| Crystal | Space group | Case | Theory | Remark | Result |
|---|---|---|---|---|---|
| sodium orthosilicate | P$\bar{1}$, no. 2 | -1% uniaxial strain parallel to [010] | PBE | - | ΔE vs. the undeformed cell 0.372 meV per atom; σ (uniaxial, tension positive) -0.857 GPa |
| ordered Mg$_{0.5}$Zn$_{0.5}$O | P$\bar{4}$m2, no. 115 | - | LDA | - | static dielectric constant κ 7.0 |
| LaB$_{2}$ | P6/mmm, no. 191 | (11$\bar{2}$0) in-plane biaxial strain of +3% | PBEsol | - | lattice parameter a 3.345 Å; lattice parameter c 4.388 Å; crystallographic density D$_{x}$ 6.470 g/cm3; average distance from each atom to its closest neighbor 2.169 Å; minimum first-shell coordination distance d$_{min}$ of B 1.806 Å; longest B–X distance (X = first-shell neighbor) 2.096 Å |
| Rh$_{2}$YSi$_{2}$ | I4/mmm, no. 139 | pressurized to 6 GPa | MACE-MPA-0 (machine-learned potential) | without LO-TO splitting | highest optical phonon frequency at Γ 458 1/cm |
| ordered Ga$_{0.5}$Al$_{0.5}$N | P3m1, no. 156 | (0001) in-plane biaxial strain of +0.5% | PBE | - | volume per atom 11.3 Å^3/atom |
| AlGa$_{2}$BN$_{4}$ | Cm, no. 8 | - | MACE-MPA-0 (machine-learned potential) | - | formation energy -0.70 eV/atom |
| Mn3Al | I4/mmm | - | PBEsol | - | crystallographic density D$_{x}$ 6.643 g/cm3; average distance from each atom to its closest neighbor 2.531 Å; lattice parameter a 3.761 Å; lattice parameter c 6.779 Å; average nearest-neighbor distance at the 12-coordinate Al site 2.574 Å |
| Pt2GeSi | P21/m | - | PBEsol+SOC | - | mean density of states in a window of roughly ±0.2 eV centred on E$_{F}$ 0.257 states/eV per atom |